First-principles data

At the HSE06 hybrid DFT level, AuAlS2 (P42/m) shows a calculated widest gap near the Fermi level of 4.213 eV and a calculated gap between filled and empty levels of 4.213 eV.
At the r2SCAN meta-GGA level, substitutional Ta in aluminium (Al) (Fm-3m) (1.85% Ta) (remark: doubtful: the k-mesh, or the interpolation on it, may be too coarse) shows a density of states within about 0.4 eV of the Fermi level of 0.347 states/eV per atom.
According to HSE06 hybrid DFT, Ir-site Se in pyrite-type iridium(IV) oxide (25% Se) has a density of states within about 0.4 eV of the Fermi level of 0.194 states/eV per atom.
At the PET-OMat-S (machine-learned potential) level, yttrium zirconium nitride (YZrN$_{2}$) (P4/mmm) shows a volume of 13 Å³/atom.
At the DFT (PBEsol) level, the (1 1 0) facet of Cr-Ru compound Cr$_{3}$Ru (P4/mmm) (8.0 Å film) (remark: doubtful) shows a density of states within about 0.2 eV of the Fermi level of 1.212 states/eV per atom, a spin polarisation near the Fermi level of 19.20 % and a largest spin moment on one atom of 1.225 μB.
According to r2SCAN meta-GGA, the (010) surface of Ba2AuSe (Pmmn) (13.1 Å film) has a work function of 2.4 eV.
At the r2SCAN+rVV10 level, an ultrathin sheet of rhombohedral dibismuth tritelluride (3 layers) shows an ionization energy of 5.2 eV. In experiments on Bi2Te3 (R-3m), the ionisation energy is 5.3 eV (photoemission threshold).
According to DFT (PBEsol), the (0 0 1) facet of zirconium titanium nitride (ZrTiN) (C2/m) (4.9 Å film) has a surface energy of 2.1 J/m2.
According to HSE06 hybrid DFT, Ag-site Hg in trisilver arsenate (Ag$_{3}$AsO$_{4}$) (P-43n) (1 in 12) has a density of states within about 0.4 eV of the Fermi level of 0.062 states/eV per atom.
At the HSE06 hybrid DFT level, the (1 1 0) facet of beryllium zinc sulfide (BeZnS$_{2}$) (I-42d) (5.4 Å film) shows an electron affinity of 3.4 eV.
At the DFT (PBEsol) level, the (1 1 0) facet of Y-Au-Ga compound Y$_{3}$Au$_{2}$Ga (P4/mmm) (5.0 Å film) shows a surface energy of 1.2 J/m2.
According to DFT (PBEsol), Mg-site Ag in magnesium aluminium oxide (MgAl$_{2}$O$_{4}$) (Cmcm) (1 in 10) has a substitution energy of 6.7 eV.